DFT results

Crystal  Space group  Theory  Result  measured
orthorhombic F1 N6 Na3  Immm  HSE  theoretical min. direct gap 5.60 eV; ρ 2.11 g/cm³; ΔE vs. competing phases 34 meV per atom  -
Hg2Sb4O5Br4  C2/c  HSE  theoretical min. direct gap 3.10 eV  -
Ni2In-type SrH$_2$  -  HSE  theoretical min. direct gap 3.98 eV; ρ 3.58 g/cm³; ΔE vs. competing phases 45 meV per atom  SrH2 (orthorhombic, Pnma): density 3.26 g/cm³
rhombohedral B1 H6 I1 Sr2  R3m  r²SCAN  theoretical min. direct gap 3.82 eV  -